Simulation summary

Formula  System  Theory  Mean Sn–N(ammine) distance [Å]  Mean bond length ⟨Sn–OH⟩ [Å]  Average Sn–OH₂ bond length [Å]  Total number of HBs donated to the outer solvating waters  n_HB accepted from outer-shell waters
[Sn(NH3)(OH)(H2O)2]+ (solvent: water)  singlet seesaw complex  B3LYP-D4/C-PCM with 12 explicit outer waters  2.331  2.101  2.541  7  3
aqueous [Sn(NH3)(OH)4(H2O)]  octahedral, singlet  B3LYP-D4/C-PCM with 12 explicit outer waters  2.236  2.054  2.241  7  7